Calculated properties

* GaAs (space group F-43m), ordered alloy with Al on 1 of 8 Ga sites, neutral Ga7AlAs8 cell of symmetry F-43m, in shear on (111) along [11-2], other stresses relaxed: HSE06 on r2SCAN geometries (remark: not checked against measurements; another distortion may set in much earlier; earlier instabilities weren't tested) ideal shear strength (estimated at r2SCAN's peak strain) 6.20 GPa
* loss of one H atom from adsorbed CH3CH(CH3)OH to the Rh(111) surface, leaving CH3C(CH3)OH* and H*, at a chlorine precoverage of 6.0 atoms per nm², 1.01 nm² of surface per periodic cell: RPBE//rev-vdW-DF2 (remark: the barrier may be too high, as the path starts above the reactants' lowest state; the barrier may be too low, as DFT didn't follow the whole path; any barrier to entering the layer is left out) energy of the transition state relative to the gas-phase reactant 1.34 eV
* amorphous Al2O3 on amorphous InGaZnO4, O atom (bonded to 1 H at 0.96 Å, 1 In at 2.14 Å and 1 Zn at 2.26 Å; bonded to the added H; 4.7 Å into the amorphous InGaZnO4 from the interface) at C on O's site with added H (charge +5; 2.7 Å into the amorphous InGaZnO4 from the interface) in a stack: PBEsol ΔSCF on HSE06 geometries (remark: atoms' shifts narrowly missed their lab check; one small model of the interface; includes a wider rearrangement of the stack; atoms move off their sites) core-level O 1s binding-energy shift (relative to the mean line inside the amorphous InGaZnO4 without the defect) 1.61 eV, initial-state part of the O 1s shift (relative to the mean line inside the amorphous InGaZnO4 without the defect) 0.93 eV, final-state (screening) part of the O 1s shift (relative to the mean line inside the amorphous InGaZnO4 without the defect) 0.68 eV
* 4H-silicon carbide, Mg-Cl pair (Mg_Si–Cl_C), 4H polytype, charge 0, spin 1/2, on the hexagonal site of C and the quasi-cubic site of Si, about C1 symmetry, nucleus: Cl with 3 Si at 2.21 to 2.47 Å and 1 Mg at 2.32 Å, part of the defect, 2.47 Å from the atom with the most spin: PBEsol on HSE06 geometries net spin on the atom (in its Voronoi cell) 0.021 electrons
* diamond (carbon), substitutional Zn atom, +1 charge state, S = 3/2, nearly tetrahedral (Td) symmetry: HSE net spin on all the C atoms 2.66 electrons, net spin on all the Zn atoms 0.34 electrons
* the reaction Si3H8* → SiH3SiHSiH3* + H* on Ru/Si-terminated CsCl-type RuSi(110) precovered with 14.4 Si per nm², 0.97 nm² cell: harmonic transition-state theory on RPBE//rev-vdW-DF2 (remark: the surface itself rearranges) log10 of the backward rate constant in s⁻¹ (300 °C, per site at unit coverages) 2.8, log10 of the reaction probability per collision from the gas (300 °C) -12.7
* adsorbed CH3CH → adsorbed CH2CH + adsorbed H on η2-CuAl(001) with Al/Cu termination, lattice axes labelled so that b < c < a: harmonic transition-state theory on RPBE//rev-vdW-DF2 log10 of the forward rate constant in s⁻¹ (200 °C) 0.9, log10 of the forward rate constant in s⁻¹ (300 °C) 3.0, log10 of the forward rate constant in s⁻¹ (400 °C) 4.5, log10 of the backward rate constant in s⁻¹ (300 °C, per site at unit coverages) 7.2
* N-substituted t-phase Hf0.5Zr0.5O2 (space group P42/nmc), 3.12% of anion sites N, 1.56% of O sites vacant for charge compensation, in-plane lattice fixed to the polar phase's (111) plane at +2% biaxial strain, most stable orientation of this phase, one Hf16Zr16O61N2 special quasirandom structure: r2SCAN+rVV10 (remark: not checked against measurements; the tetragonal cell is distorted, and is tetragonal only on average) mean optical permittivity 4.97
* wurtzite gallium nitride, Ge-As pair (Ge_Ga–As_N), charge +1, atom: N with 1 Ge at 1.88 Å and 3 Ga at 1.96 to 2.00 Å, 1.9 Å from the defect: PBEsol ΔSCF on r2SCAN geometries (remark: such values missed their lab check) core-level N 1s binding-energy shift (relative to the perfect crystal) 0.83 eV
* reaction Ru(EtCp)2* → Ru(cyclo[C(CHCH3)CHCHCHCH])(EtCp)* + H* on Al-terminated RuAl(100) precovered with 22.3 Ru per nm², 1.61 nm² of surface per periodic cell: r2SCAN+rVV10//rev-vdW-DF2 (remark: the same calculation in rev-vdW-DF2 missed its lab check on clean surfaces' barriers; may include the slab's own magnetism; an adsorbate's ring lies on the surface, and has nearly left its metal; it may split as it lands; the search may have missed a lower arrangement of the layer) activation barrier from the adsorbed reactant 0.10 eV
* SiO2(101) (α-cristobalite, single SiOH: 4.9 nm⁻²), Cl atom (in C6H18ClGaSbSi2; bonded to Ga; accepting an H bond from O) of the adsorbed product of the step O-GaCl2* + Sb(SiMe3)3 → O-GaCl(Sb(SiMe3)2)* + SiMe3Cl (earlier: GaCl3 monomer binds at O-H and loses Cl as HCl), surface coverage 0.61 nm⁻²: r2SCAN on r2SCAN+rVV10 geometries (remark: the product may have lower forms) Bader charge of Cl (ground state) -0.62 e
* reaction O2* → 2 O* on Ir(111) precovered with 2.5 Me-amd per nm², 1.61 nm² cell, Me-amd: N,N'-dimethylacetamidinate: optB88-vdW//rev-vdW-DF2 (remark: not checked against measurements; an adsorbed state may be short-lived) reaction energy (each species adsorbed separately) -2.10 eV
* a 5-atom Mn cluster on bare Si(100), with buckled dimers (p(2×2)), lowest form found, unreacted with the surface: rev-vdW-DF2 (remark: the same calculation in r2SCAN+rVV10 missed its lab check; an atom lies within the surface; the intact adatom is only metastable; the flat form isn't level) binding energy per atom against isolated adatoms (positive if bound) 0.28 eV, energy to detach one atom as an isolated adatom 0.28 eV
* gas-phase reaction [Sc(OMe)3]2 → 2 Sc(OMe)3: a collision-limit estimate on ωB97M(2)//PBE0-D3(BJ) (remark: not checked against measurements) log10 of an upper bound on the high-pressure rate constant in s⁻¹ (200 °C) -9.3, log10 of an upper bound on the high-pressure rate constant in s⁻¹ (300 °C) -4.2, log10 of an upper bound on the high-pressure rate constant in s⁻¹ (400 °C) -0.7
* breaking of the Si-N bond by F⁻(aq) in silicon nitride modeled as the cluster Si(NH2)3-NH2, 1 M etchant, 2 more waters treated explicitly, associative channel: ωB97M-V/SMD//B3LYP-D4 (remark: this method missed its lab check; ωB97M-V's Si-N barriers are far below those from measured etch rates) gas-phase electronic part of the Gibbs energy barrier at 25 °C -54.8 kJ/mol, continuum solvation part of the Gibbs energy barrier at 25 °C 56.0 kJ/mol, zero-point part of the Gibbs energy barrier at 25 °C 11.8 kJ/mol, thermal enthalpy part of the Gibbs energy barrier at 25 °C -3.1 kJ/mol, entropic (-TΔS) part of the Gibbs energy barrier at 25 °C 55.4 kJ/mol
* α-alumina, H-Mg pair (H_i–Mg_Al), total magnetic moment 1 μB for q = -1 and 0 μB for q = -2, metastable configuration at q = -1: HISS (remark: one charge is never the lowest (negative U); the pair isn't bound at some charges; such values missed their lab check) emission width at 0 K (hole capture at charge -2) 0.93 eV